* SrLaNS (R3m): HSE06 calculated bandgap energy 2.6 eV
* SrPt2B2N (I4/mmm), at p = 5 GPa: r²SCAN wavenumber of the lowest-lying optical phonon at the Brillouin zone centre (negative if imaginary) 93.04 cm-1
* KLa2FeO6 (R-3): MACE-MPA-0 (machine-learned potential) (remark: without LO-TO splitting) top zone-centre optical mode 431 cm-1
* cristobalite-like GeSe2 (I-42d): r²SCAN m_e* 0.74 m_0